amorphous indium gallium zinc oxide with an atomic ratio of In:Ga:Zn = 4:2:3, O atom (bonded to 2 In and 2 Zn; 3.04 Å from the defect) at an O vacancy holding one H (charge +1; as H on metal; the missing O was bonded to 3 In and 1 Zn; nearest metals In at 2.1 Å, In at 2.3 Å, Zn at 2.4 Å, In at 2.7 Å and Zn at 3.1 Å) by DFT (r2SCAN) (remark: such values missed their lab check; a learned potential made the glass) -> NQCC C_Q for ¹⁷O 2.48 MHz, electric field gradient asymmetry parameter 0.07
reaction Ru(C6H6)(tmm)* → Ru(CH2C(CH)CH2)(C6H6)* + H* on Ru(0001) precovered with 12.6 O per nm², 1.59 nm² cell, tmm: trimethylenemethane by RPBE//rev-vdW-DF2 (remark: includes a transfer of charge that depends on the cell, and is probably overstated; the barrier may be too low, as DFT didn't follow the whole path; the top lies below the separated reactants or products) -> transition-state energy relative to the adsorbed reactant 2.15 eV
4H-carborundum, As substitutional on Si, polytype 4H, cubic (k) Si site, charge state +1, N_def = 1E20 cm^-3, direction-averaged, carrier scattering of phonons omitted by r2SCAN + T-matrix and Boltzmann transport (remark: this method missed its lab check on dopants that give free carriers; the defect's scattering is probably a little low) -> phonon heat conductivity at a temperature of 200 K 398 W/m-K, phonon heat conductivity at a temperature of 400 K 163 W/m-K, phonon heat conductivity at a temperature of 600 K 108 W/m-K
single gas-phase pair of neutral Kr and In atoms, lowest-lying state found, measured from the free-atom dissociation limit by scalar-relativistic PBE0 (remark: not checked against measurements) -> interatomic potential energy U(r) at r = 2.2 Å 2.801 eV, interatomic potential energy U(r) at r = 2.4 Å 1.434 eV, interatomic potential energy U(r) at r = 2.6 Å 0.722 eV, interatomic potential energy U(r) at r = 2.8 Å 0.350 eV, interatomic potential energy U(r) at r = 3 Å 0.158 eV, interatomic potential energy U(r) at r = 3.25 Å 0.046 eV
an O vacancy with added S near the interface of amorphous Al2O3 on amorphous InGaZnO4, 1.2 Å into the amorphous Al2O3 from interface 1 by TASK (remark: one site in one model; one charge is only metastable; the glass itself may hold the carrier; the same calculation in HSE06 missed its lab check) -> (+2/0) charge transition level above the VBM of amorphous InGaZnO₄ 0.19 eV, (+1/0) charge transition level above the VBM of amorphous InGaZnO₄ 0.08 eV
MoO2(acac)2 adsorbed on Mo(110), acac: acetylacetonate by rev-vdW-DF2 (remark: this method missed its lab check on binding energies; some starts fell apart, so it may be short-lived) -> harmonic-oscillator adsorption free energy at 10 Pa, 200 °C -4.35 eV, harmonic-oscillator adsorption free energy at 10 Pa, 300 °C -3.99 eV, harmonic-oscillator adsorption free energy at 10 Pa, 400 °C -3.64 eV
[Fe(C₂H₃O₂)₂(H₂O)₄]⁺(aq), octahedral, sextet, ligand bound by 2 carboxyl O; ligand, in any protonation state: acetate by B3LYP-D4/C-PCM with no outer waters -> Fe–O(carboxyl) bond length 1.950 angstrom, shortest Fe–OH2 bond length 2.071 angstrom, greatest iron–oxygen bond length to an aqua ligand 2.109 angstrom
zinc-blende InAs (F-43m), vacancy on As's site, charge +3, no free-carrier scattering, 1e20 defects/cm³ by PBEsol (partly with r2SCAN force constants) + T-matrix and Boltzmann transport (remark: the same calculation in r2SCAN missed its lab check on dopants that give free carriers; the defect's scattering is probably a little low; the host's gap nearly or wholly closes in this functional; a lower structure may have been missed; this charge state may not be the stable one) -> κ_lat at 300 K with boundary scattering (L = 20 nm) 2.02 W/m-K, κ_lat at 300 K with boundary scattering (L = 100 nm) 3.16 W/m-K, κ_lat at 300 K with boundary scattering (L = 1000 nm) 4.69 W/m-K
beta-gallia, Ti substitutional on Ga, direction-averaged, octahedral Ga position, defect charge +1, N_defect = 1 x 10^20 cm^-3, carrier scattering of phonons omitted by PBEsol (partly with r2SCAN force constants) + T-matrix and Boltzmann transport (remark: the same calculation in r2SCAN missed its lab check on dopants that give free carriers; the defect's scattering is probably a little low; the change in the bonds probably reaches beyond the atoms calculated; probably a little high, from the phonon mesh) -> drop in κ_lat at T = 300 K 4.4 %, excess thermal resistivity at 300 K 2.7 m K/kW
InGaZnO₄ (amorphous), O atom (bonded to 2 In, 1 Ga and 1 Zn; 3.31 Å from the defect) at an O vacancy holding two H (charge 0; as two H on metals; the missing O was bonded to 1 In, 1 Ga and 1 Zn; nearest metals Ga at 1.8 Å, Zn at 2.2 Å, In at 2.3 Å, Zn at 2.8 Å and Ga at 3.6 Å) by LAK on r2SCAN geometries (remark: such values missed their lab check; a learned potential made the glass; includes a lasting rearrangement of the glass) -> NQCC C_Q for ¹⁷O 3.06 MHz
aqueous [In(C2H7NO)(OH)(H2O)3]²⁺, octahedral, singlet, ligand bound by 1 alcohol OH and 1 amine N, protonated at coordinated alcohol O; ligand, in any protonation state: ethanolamine by ωB97M-V/SMD//B3LYP-D4 with 12 explicit outer waters (remark: a species may have a lower form) -> total charge on the outer waters from IAO population analysis 0.46 e
amorphous In-Ga oxide (In:Ga = 1:1), Ga atom (bonded to 4 O; 3.97 Å from the defect) at an O vacancy holding two H (charge 0; as two H on metals; the missing O was bonded to 1 In and 2 Ga; nearest metals Ga at 1.9 Å, Ga at 2.0 Å, In at 2.2 Å, In at 3.2 Å and Ga at 3.2 Å) by DFT (r2SCAN) (remark: such values missed their lab check; a learned potential made the glass; the sign means little, as η is near 1) -> C_Q (e²qQ/h) of ⁷¹Ga 28.4 MHz, electric field gradient asymmetry parameter 0.90
the gas-phase dissociation TiCl3(NC4H8)⁻ → TiCl3 + NC4H8⁻, ligand: pyrrolidino by ωB97M-V//ωB97X-D3(BJ) (remark: not checked against measurements) -> fragmentation energy at 0 K 4.69 eV
hexafluoroacetylacetone (enol) adsorbed on β-Si3N4(0001) with 6.0 NH2 and 6.0 NH per nm², coverage 0.67 per nm², reacted: split into C5HO2F6 (unbound) and H (on N), 1 O-H bond opened by HSE06-D3//r2SCAN+rVV10 (remark: not checked against measurements; other products may be lower) -> reactive adsorption energy from the gas (negative if exothermic) -1.23 eV
gas-phase reaction TiCp(NEt2)3 → TiCp(NEt2)2 + NEt2 by ωB97M(2)//PBE0-D3(BJ) (remark: not checked against measurements) -> bond dissociation energy at 298 K (as an enthalpy) 280.8 kJ mol⁻¹
dangling bond of O3≡Si• type near the SiO₂/Si₀.₇₅Ge₀.₂₅(110) interface (Si₀.₇₅Ge₀.₂₅ strained to Si), 4.3 Å into the amorphous SiO2 from interface 2, total charge 0, reaction: Si• + H2O → Si-OH + H by LC-ωPBE (remark: one path at one site in one model; an end point may not be fully relaxed; not checked against measurements) -> formation energy of the initial state from the neutral dangling bond and gas-phase H₂O 0.09 eV, TS energy referenced to the separated reactants, neutral dangling bond and gas-phase H₂O 0.51 eV, final-state energy on the reaction path, measured from the unreacted neutral dangling bond and isolated H₂O -0.60 eV
baddeleyite-type hafnium dioxide, interstitial Fe, charge +3, spin 3/2, about Ci symmetry, nucleus: Hf with 7 O at 2.02 to 2.24 Å and 1 Fe at 2.59 Å, 2.59 Å from the atom with the most spin, mean of 2 alike by PBEsol on HSE06 geometries -> atomic spin population (Voronoi partitioning) -0.009 electrons
O-site F dopant in amorphous InGaZnO (In/Ga/Zn = 1/1/4), O site originally coordinated by two Zn at 1.97 and 1.97 Å and two In at 2.08 and 2.48 Å by DD-PBE0 (remark: a learned potential made the glass; not checked against measurements; one site in one model) -> energy of the oxygen vacancy filling reaction with half a molecule of F₂ (defect charge 0 unfilled and +1 filled, Fermi level at the conduction band minimum, negative if favoured) -3.74 eV, energy of the oxygen vacancy filling reaction with half a molecule of F₂ (defect charge +2 unfilled and +1 filled, Fermi level at the conduction band minimum, negative if favoured) -4.83 eV
SiMe3F adsorbed on bare cubic TaN(100), distorted, coverage 0.65 per nm², reacted: split into SiC3H9 (on N) and F (on Ta), 1 Si-F bond opened by r2SCAN+rVV10 (remark: this method missed its lab check; the thin slab distorts; the surface is metastable, as it has a lower form; other products may be lower) -> reactive adsorption energy from the gas (negative if exothermic) -1.68 eV
amorphous In-Ga-Zn oxide (In:Ga:Zn = 1:3:2), O atom (bonded to 2 In and 1 Ga at 1.90 to 2.14 Å), defect-free, quenched sample 2 by LAK on r2SCAN geometries (remark: such values missed their lab check; a learned potential made the glass) -> NQCC C_Q for ¹⁷O 5.46 MHz
amorphous SiN:H containing 20 at.% hydrogen (modeled as Si₄₄N₆₂H₂₆), reaction Si-H + H2O → Si-OH + H2 of one molecule with one Si-H bond, at one 1.48 Å bond picked for a low transition state, with the attacked Si bonded to 1 H and 3 N, and the leaving H to 1 Si, before the molecule comes by r2SCAN+rVV10 (remark: the glass is a bond-switching model) -> atoms-in-molecules (AIM) charge on the Si undergoing attack 3.00 e, net Bader charge on the departing H -0.68 e
polar orthorhombic (Pca21) HfO2 with Si on 3.12% of the cation sites and uncompensated vacancies on 1.56% of the O sites, stress-free, one quasi-random Hf31SiO63 cell, single domain, axis 1 the long one and 3 along the polarization as counted from fluorite by r2SCAN+rVV10 (remark: not checked against measurements) -> piezoelectric modulus e33 -1.51 C/m², piezoelectric modulus e31 -1.52 C/m², piezoelectric modulus e32 -1.26 C/m², piezoelectric modulus e15 -0.27 C/m², piezoelectric modulus e24 0.80 C/m²
zincite (zinc(II) oxide), Al–vacancy complex (Al(Zn)–V(Zn)), charge +1, spin 1, about Cs symmetry, nucleus: O with 3 Zn at 2.00 to 2.01 Å, with the most spin, mean of 2 alike by r2SCAN on HSE06 geometries (remark: in a test radical the isotropic part was over 25% off the all-electron value) -> ¹⁷O A_iso -35.0 MHz, ¹⁷O dipolar hyperfine coupling T (A∥ = a_iso + 2T) -41.7 MHz
Ni4 on S-deficient monolayer MoS₂ (freestanding, one S vacancy per 16 top S sites), lowest-energy structure found, unreacted with the surface by r2SCAN+rVV10 (remark: this method missed its lab check) -> formation energy per atom relative to the bulk metal 1.15 eV, mean adsorption energy per atom relative to free atoms (positive = exothermic) 3.70 eV
w-aluminium nitride, interstitial Au, dopant-favourable growth limit, μ_Au − μ_Au(elemental) = 0 eV by r2SCAN with HSE06 band edges (remark: a lower state may be missing; the defect may not keep this charge in a larger cell; an unsure finite-size correction; not checked against measurements) -> formation energy at the VBM for charge state +4 5.60 eV, formation energy at the VBM for charge state +3 5.20 eV
MoF₆ adsorbed on amorphous SiO₂ (OSiMe3: 2.1 nm⁻², OH: 2.1 nm⁻²), coverage 0.69 per nm², reacted: split into MoCH3F5 (with CH3 from the surface, unbound) and F (on Si), 1 Mo-F bond opened by rev-vdW-DF2//r2SCAN+rVV10 (remark: not checked against measurements; one small patch, and a learned potential made the glass; the surface is metastable, as it has a lower form; other products may be lower) -> reactive adsorption energy from the gas (negative if exothermic) -0.66 eV
single gas-phase pair of neutral Al and Tc atoms, screened-to-unscreened ratio of the internuclear potential, for the lowest state found by scalar-relativistic r2SCAN (remark: not checked against measurements; r2SCAN's free Tc atom has a configuration that isn't the lowest in CCSD(T)) -> Coulomb screening factor for atoms 0.9 Å apart 0.0171, Coulomb screening factor for atoms 1 Å apart 0.0122, Coulomb screening factor for atoms 1.1 Å apart 0.00853, Coulomb screening factor for atoms 1.2 Å apart 0.00593, Coulomb screening factor for atoms 1.3 Å apart 0.00405, Coulomb screening factor for atoms 1.4 Å apart 0.00273
the gas-phase dissociation GaHEt2 → GaHEt + C2H5 by PBE0-D3(BJ)//ωB97X-D3(BJ) (remark: not checked against measurements) -> bond dissociation energy D_0 2.86 eV
a shorted capacitor of tetragonal (P4mm) PbTiO3 (001) between RuO2-ended SrRuO3(001) electrodes, 17 cation planes thick, ending in PbO, at -3% biaxial strain, cubic perovskite SrRuO3 strained to fit the film, abrupt single-domain model by r2SCAN+rVV10 (remark: not checked against measurements; sensitive to spin; carriers spilled into the film in r2SCAN+rVV10, so barriers and fields reflect a pinned band edge, not the interface) -> internal electric field along the film normal (positive along the polarization) -5.7 MV/cm
polar orthorhombic (Pca21) ZrO₂, (001) orientation, -2% biaxial strain, uniform P reversal, +P → tetragonal → -P by RPA@r2SCAN on r2SCAN+rVV10 geometries (remark: not checked against measurements) -> activation barrier for ferroelectric switching 47.1 meV per formula unit
the gas-phase ligand exchange BCl3 + Si2H6 → BHCl2 + SiH3SiH2Cl by ωB97X-D3(BJ) -> length of the new boron–hydrogen bond in the first reaction product 1.19 angstrom, Mayer bond order of the first product's new boron–hydrogen bond 0.98, q_B (Hirshfeld, product 1) 0.16 e, Si-Cl distance (new bond, second product) 2.06 angstrom, Si-Cl Mayer BO (bond formed, product 2) 1.11, net charge on the second product's reaction-site silicon from Hirshfeld population analysis 0.25 e
otherwise clean (101̄0) surface of GaN subjected to −3.0% strain in the surface plane, reaction NH3(g) + CH3* → NH2* + CH4(g) (exchange with a surface group; the molecule's H atom bonds to the surface group's C atom, and the rest of the molecule stays on the surface) at a surface Ga atom, H on an adjacent N, 1.24 nm² surface cell by transition-state theory on rev-vdW-DF2//r2SCAN+rVV10 (remark: not checked against measurements) -> log rate (base 10, s⁻¹ per free site) with the gas at 1 Torr as the initial state, at 700 °C 2.2, log rate (base 10, s⁻¹ per free site) with the gas at 1 Torr as the initial state, at 900 °C 2.2, log rate (base 10, s⁻¹ per free site) with the gas at 1 Torr as the initial state, at 1100 °C 2.3, log10 k (s⁻¹) for barrier crossing from the adsorbed state, 700 °C 5.6, log10 k (s⁻¹) for barrier crossing from the adsorbed state, 900 °C 6.9, log10 k (s⁻¹) for barrier crossing from the adsorbed state, 1100 °C 7.9